First-principles data

Q: What does r²SCAN+rVV10 give for Rb$_3$RhF$_6$ (Fm$\bar{3}$m)?
A: The net magnetization is 0.00 μ_B/atom.

Q: What does r²SCAN give for CuGaTeS (I2$_1$2$_1$2$_1$)?
A: The net magnetization is 0.00 μ_B/atom.

Q: What does r²SCAN give for MgNbPd6 (P4/mmm)?
A: The net magnetization is 0.00 μ_B/atom.

Q: What does r²SCAN+rVV10 give for Fe$_2$C (Pnnm)?
A: The net magnetization is 1.27 μ_B/atom.
As measured, Fe2C (χ, C2/c) has a saturation moment per atom of 1.17 μB.